DFT results

We ran r2SCAN+rVV10 with HSE06 band edges on single-layer MoTe2 in contact with W(100) (remark: the sheet didn't stay whole; this method failed a lab check: a barrier's change between two contacts, against spectra) and found that its n-type barrier height is 0.708 eV and its p-type barrier height is 0.668 eV. When Ga(010)/AlN(10−10) is calculated with r2SCAN+rVV10, the vertical distance across the interface is 2.00 Å. We ran r2SCAN+rVV10 on single-layer PtSe2 in contact with TaN(110) (remark: the sheet didn't stay whole) and found that its work of adhesion W_adh for rigid separation is 2.985 J/m2, its out-of-plane spacing between the 2D layer and the electrode is 2.291 Å, its work function Φ of the contact is 4.330 eV and its vacuum level shift on adding the 2D layer is 0.678 eV. We ran r2SCAN with HSE06 band edges on a crystalline WAlC2/amorphous HfO2 stack (remark: a learned potential made the glass; doubtful) and found that its p-type barrier height is 3.773 eV. We ran DFT (r2SCAN) on a Nb2AlC/N-terminated diamond(001) Schottky contact and found that its interface energy is 1.26 J/m2. When CaZrO3(010) (Pnma)/Ag(100) (Fm-3m) is calculated with r2SCAN+rVV10 (remark: an idealized interface; this method failed its lab check), the frozen-ion A/C of the interface is -0.2 m²/F and the interface contribution to EOT (frozen ions) is -0.1 Å. When Ni3S2(10-11) (R32)/TaN(100) (Fm-3m) is calculated with r2SCAN+rVV10, the work of interfacial separation is 1.81 J/m2, the shortest interatomic distance across the interface is 1.96 Å and the Φ(Ni3S2) − Φ(TaN) is 1.64 eV. We ran r2SCAN+rVV10 with HSE06 band edges on F-43m AlP(110) on P-4m2 Ga2AsP(100) [zincblende (110)] (remark: not checked against measurements) and found that its valence band offset of AlP with respect to Ga2AsP is -1.09 eV and its conduction band offset of AlP with respect to Ga2AsP is -0.58 eV. We ran r2SCAN+rVV10 with HSE06 band edges on R-3m KLaO2(10-14) on P21/m HfSe3(001) and found that its valence band offset of KLaO2 with respect to HfSe3 is 0.15 eV and its conduction band offset of KLaO2 with respect to HfSe3 is 4.45 eV. When a HgZnS (56.25% Hg)/ZnSSe (93.75% Se) heterostructure on ZnSe(001) is calculated with HSE06+SOC, the conduction band offset of ZnS0.0625Se0.9375 with respect to Hg0.5625Zn0.4375S is 1.148 eV, the valence band offset of Hg0.5625Zn0.4375S with respect to ZnS0.0625Se0.9375 is -0.204 eV, the theoretical band gap Eg of Hg0.5625Zn0.4375S is 1.400 eV and the theoretical band gap Eg of ZnS0.0625Se0.9375 is 2.345 eV. We ran r2SCAN+rVV10 on P63/mcm Zr5Ge3(10-10) on I41/amd Sn(100) and found that its work of interfacial separation is 2.64 J/m2, its shortest interatomic distance across the interface is 2.90 Å and its Φ(Zr5Ge3) − Φ(Sn) is -0.57 eV. We ran r2SCAN+rVV10 on Im-3m Mo(110) on Cmcm SnSe(010) and found that its shortest interatomic distance across the interface is 2.54 Å and its interface dipole Δ is 0.32 eV. When a Ga/ZnTe(110) Schottky contact is calculated with DFT (r2SCAN), the interface energy is 0.66 J/m2. We ran DFT (r2SCAN) on a TaZr/amorphous Al2O3 stack (remark: a learned potential made the glass) and found that its metal work function after separation from the dielectric is 3.389 eV and its work of adhesion Wad for rigid separation is 3.435 J/m2. When In2Ge2O7(111) (C2/m)/CdCN2(11-20) (R-3m) is calculated with r2SCAN+rVV10, the work of interfacial separation is 1.20 J/m2, the shortest interatomic distance across the interface is 1.88 Å and the interface dipole Δ is 0.72 eV. When the amorphous GaO1.09N0.27/Ge heterojunction is calculated with dielectric-dependent PBE0 (remark: a learned potential made the glass; this method failed its lab check), the theoretical dielectric film band gap (Eg) is 3.631 eV.